Simulation summary

* ordered MgHf$_{0.5}$Zr$_{0.5}$Rh$_{2}$ (P4/mmm): SCAN+rVV10 electronic DOS in a window of about ±0.2 eV centered on the Fermi energy 0.215 states/eV per atom
* 1T-TaSe$_{2}$ (P$\bar{3}$m1), under uniaxial strain of -1.6% in the [11$\bar{2}$0] direction: HSE06+D3(BJ) electronic DOS in a window of about ±0.2 eV centered on the Fermi energy 0.360 states/eV per atom, average Fermi velocity 7.404 10⁵ m/s, total energy per atom referenced to zero strain 2.743 meV/atom, axial stress under uniaxial loading (tensile positive) -2.675 GPa
* Ti$_{2}$Co (I4/mcm): TPSS electronic DOS in a window of about ±0.2 eV centered on the Fermi energy 1.260 states/eV per atom
* ScRh$_{2}$Si$_{2}$ (I4/mmm), in the unit cell of ScCu$_{2}$Si$_{2}$: DFT (PBEsol) electronic DOS in a window of about ±0.2 eV centered on the Fermi energy 0.406 states/eV per atom, intraband plasma frequency ω$_{p}$ (isotropic average) 4.789 eV, ħω_p,ab 3.981 eV, ħω_p,c 6.091 eV, bulk resistivity × MFP, directional mean 13.45 10⁻¹⁶ Ω m², product of resistivity and electron mean free path in the ab plane 18.06 10⁻¹⁶ Ω m²
* FeCoAl$_{2}$ (Fm$\bar{3}$m): hybrid DFT (HSE06) electronic DOS in a window of about ±0.2 eV centered on the Fermi energy 0.252 states/eV per atom, average Fermi velocity 7.718 10⁵ m/s
* CuAl$_{4}$ (R$\bar{3}$m): r2SCAN+rVV10 electronic DOS in a window of about ±0.2 eV centered on the Fermi energy 0.347 states/eV per atom
* Ti$_{2}$Ta$_{3}$ (R$\bar{3}$m): DFT (PBEsol) electronic DOS in a window of about ±0.2 eV centered on the Fermi energy 1.691 states/eV per atom, G$_{VRH}$ 44.47 GPa, isotropic Young's modulus in the Voigt–Reuss–Hill (VRH) scheme 122.7 GPa, elastic stiffness constant C$_{11}$ 238.5 GPa, elastic stiffness constant C$_{12}$ 140.3 GPa, elastic stiffness constant C$_{13}$ 133.3 GPa
* NbNi$_{2}$Si$_{2}$ (I4/mmm): r2SCAN+rVV10 electronic DOS in a window of about ±0.2 eV centered on the Fermi energy 0.545 states/eV per atom
* Sn$_{2}$PbSi (P3m1), in the unit cell of Sn$_{2}$GeSi: DFT (PBEsol) electronic DOS in a window of about ±0.2 eV centered on the Fermi energy 0.172 states/eV per atom
* Ba2IrO4 (I4/mmm), -1% uniaxial strain along [110]: hybrid DFT (HSE06) electronic DOS in a window of about ±0.2 eV centered on the Fermi energy 0.390 states/eV per atom, total energy per atom referenced to zero strain 0.896 meV/atom, axial stress under uniaxial loading (tensile positive) -1.863 GPa
* half-Heusler LiAlGe: DFT (PBEsol) electronic DOS in a window of about ±0.2 eV centered on the Fermi energy 0.031 states/eV per atom, G$_{VRH}$ 52.33 GPa, isotropic Young's modulus in the Voigt–Reuss–Hill (VRH) scheme 121.7 GPa, elastic stiffness constant C$_{11}$ 121.2 GPa, elastic stiffness constant C$_{12}$ 29.51 GPa, elastic stiffness constant C$_{44}$ 57.15 GPa
* NbMo6 (R-3m): DFT-LDA electronic DOS in a window of about ±0.2 eV centered on the Fermi energy 0.531 states/eV per atom
* BaZn$_{4}$Si$_{3}$ (P4/mmm): LDA (VWN) electronic DOS in a window of about ±0.2 eV centered on the Fermi energy 0.235 states/eV per atom
* MoNb$_{2}$N$_{3}$ (Cm): BEEF-vdW electronic DOS in a window of about ±0.2 eV centered on the Fermi energy 0.368 states/eV per atom
* TiPdNiSn (F-43m): BLYP electronic DOS in a window of about ±0.2 eV centered on the Fermi energy 0.650 states/eV per atom, average Fermi velocity 3.286 10⁵ m/s
* BaCu2BP (I4mm), on the lattice of BaIr2BP: r2SCAN+D3(BJ)-ATM electronic DOS in a window of about ±0.2 eV centered on the Fermi energy 0.437 states/eV per atom
* NbPtAl2 (P4/mmm), -0.75% uniaxial strain along [001]: HISS electronic DOS in a window of about ±0.2 eV centered on the Fermi energy 0.351 states/eV per atom, average Fermi velocity 5.550 10⁵ m/s
* CaPdPtGa$_{2}$ (I$\bar{4}$m2), in the unit cell of CaPdCuGa$_{2}$: SCAN electronic DOS in a window of about ±0.2 eV centered on the Fermi energy 0.463 states/eV per atom
* Sr$_{3}$ZnGa$_{3}$Si$_{2}$ (P$\bar{6}$2m): revTPSS electronic DOS in a window of about ±0.2 eV centered on the Fermi energy 0.370 states/eV per atom
* Heusler MnNi$_{2}$Sb: DFT (PBEsol) electronic DOS in a window of about ±0.2 eV centered on the Fermi energy 0.554 states/eV per atom, average Fermi velocity 4.552 10⁵ m/s, spin polarization near E$_{F}$ -10.42 %, max. atomic spin moment m$_{s}$ 3.521 μ_B
* SbSO (I4/mmm), under uniaxial strain of -1% in the [110] direction: DFT (r2SCAN) electronic DOS in a window of about ±0.2 eV centered on the Fermi energy 0.054 states/eV per atom, total energy per atom referenced to zero strain 1.099 meV/atom, axial stress under uniaxial loading (tensile positive) -2.024 GPa
* VGe$_{2}$ (I4/mmm): hybrid DFT (HSE06) electronic DOS in a window of about ±0.2 eV centered on the Fermi energy 0.327 states/eV per atom, average Fermi velocity 6.344 10⁵ m/s
* Mo$_{5}$Al (Cmmm), in the unit cell of Nb$_{5}$Al: vdW-DF-cx electronic DOS in a window of about ±0.2 eV centered on the Fermi energy 1.039 states/eV per atom
* Y2Ni6B (Fm-3m): hybrid DFT (HSE06) electronic DOS in a window of about ±0.2 eV centered on the Fermi energy 0.669 states/eV per atom
* CaCu$_{5}$ (F$\bar{4}$3m), in the unit cell of LaCu$_{5}$: optB86b-vdW electronic DOS in a window of about ±0.2 eV centered on the Fermi energy 0.479 states/eV per atom
* CuAl$_{2}$Se$_{4}$ (I$\bar{4}$2m): hybrid DFT (HSE06) electronic DOS in a window of about ±0.2 eV centered on the Fermi energy 0.423 states/eV per atom
* LaPdCuZn (R3m), (11$\bar{2}$0) biaxial strain, ε = -1.2%: DFT (PBEsol) electronic DOS in a window of about ±0.2 eV centered on the Fermi energy 0.588 states/eV per atom, average Fermi velocity 4.924 10⁵ m/s, total energy per atom referenced to zero strain 2.099 meV/atom, avg. in-plane stress (+ = tension) -1.584 GPa
* CrCu$_{2}$Pd (P4/mmm): hybrid DFT (HSE06) electronic DOS in a window of about ±0.2 eV centered on the Fermi energy 0.275 states/eV per atom, spin polarization near E$_{F}$ 35.99 %, G$_{VRH}$ 48.40 GPa, isotropic Young's modulus in the Voigt–Reuss–Hill (VRH) scheme 128.2 GPa, elastic stiffness constant C$_{11}$ 159.2 GPa, elastic stiffness constant C$_{12}$ 98.14 GPa
* rhombohedral HgMn$_{2}$Y (No. 160): DFT (PBEsol) (remark: doubtful) electronic DOS in a window of about ±0.2 eV centered on the Fermi energy 1.026 states/eV per atom, average Fermi velocity 1.851 10⁵ m/s, spin polarization near E$_{F}$ -27.84 %, max. atomic spin moment m$_{s}$ 2.560 μ_B
* Sc$_{3}$TiCu$_{4}$ (P4/mmm): DFT (PBEsol) electronic DOS in a window of about ±0.2 eV centered on the Fermi energy 0.853 states/eV per atom, spin polarization near E$_{F}$ 15.68 %, G$_{VRH}$ 43.56 GPa, isotropic Young's modulus in the Voigt–Reuss–Hill (VRH) scheme 115.1 GPa, elastic stiffness constant C$_{11}$ 147.5 GPa, elastic stiffness constant C$_{12}$ 87.71 GPa
* HfTe$_{2}$ (P6$_{3}$mc), at a pressure of 3 GPa: DFT (r2SCAN) electronic DOS in a window of about ±0.2 eV centered on the Fermi energy 0.245 states/eV per atom
* Ta2Nb2CN (Imm2), on the lattice of Ta2Mo2CN: hybrid DFT (HSE06) electronic DOS in a window of about ±0.2 eV centered on the Fermi energy 0.591 states/eV per atom